First-principles data

- RuSi (ruthenium monosilicide) (space group Pm-3m), shear plane (112), shear direction [-1-11], remaining stresses zero: GGA-PBEsol (remark: not checked against measurements; in r2SCAN an instability sets in before the peak) shear strain (engineering) at peak stress 19.2 %